[r²SCAN] chlorine interstitial (Cl_i) in low-density amorphous InGaZnO4, density 5.53 g/cc, charge -1, as a chloride ion, with Cl bonded to Zn at 2.28 Å, Zn at 2.63 Å (remark: a learned potential made the glass): maximum harmonic wavenumber ν̃_max of the defect atoms, host held fixed = 262 1/cm, net Bader charge of that chlorine atom = -0.66 e